With r2SCAN+rVV10, we obtain for Ga5As3S3 (Cm, no. 8) a magnetic moment of 0.00 μB/atom.